{"formula": "3C-SiC", "sg": "F-43m", "case": "P on Si's site next to interstitial H, 3C polytype, charge +1, spin 1/2, about C3v symmetry, nucleus: P with 1 H at 1.72 Å and 3 C at 1.77 Å, part of the defect and with the most spin", "xc": "PBEsol on HSE06 geometries", "remark": "this charge is never the stable one", "spin-up minus spin-down electron count in the atom's Voronoi cell [electrons]": 0.284}
{"formula": "m-HfO₂", "case": "C_O–Ta_Hf complex, charge +2, spin 1/2, on the O site with 3 Hf at a mean 2.08 Å, about C1 symmetry, nucleus: Hf with 7 O at 2.04 to 2.30 Å, 3.07 Å from the atom with the most spin", "xc": "r2SCAN on HSE06 geometries", "spin-up minus spin-down electron count in the atom's Voronoi cell [electrons]": 0.006}